Computed values

[r²SCAN+rVV10] CH3 adsorbed on a free monolayer of MoS2, coverage 0.72 per nm², intact (remark: the gap nearly closes, so it's sensitive to the cell and method): shortest bond length between an C atom of the adsorbate and an S atom of the surface = 1.79 angstrom, largest-magnitude change in C-H bond length on adsorption (signed) = 0.011 angstrom